1. Rb2Cu2SnTe4 in Fmm2, no. 42: r2SCAN, averaged at 300 K avg. m_h* 0.837 m₀